ScTiPd3 in I4mm, tetragonal
functional: DFT (r2SCAN)
calculated band gap: 0.0 eV

dimorphite (As4S3) in Pnma
functional: hybrid DFT (HSE06)
calculated band gap: 2.7 eV